Compound	Symmetry	System	Functional	Remark	¹⁷O principal hyperfine coupling constant (smallest in magnitude) [MHz]	Principal component of A(¹⁷O) with the second-largest magnitude [MHz]	Largest-magnitude principal value of the ¹⁷O hyperfine tensor [MHz]	A_iso^core(¹⁷O) [MHz]
alpha-quartz SiO2	No. 154	defect pair of Hf at the Si position and a vacancy on the O sublattice, charge +1, spin 1/2, about C1 symmetry, nucleus: O with 2 Si at 1.59 to 1.65 Å, 1.59 Å from the atom with the most spin	hybrid DFT (HSE06)	this charge is never the stable one	-44.1	-44.7	-82.1	9.33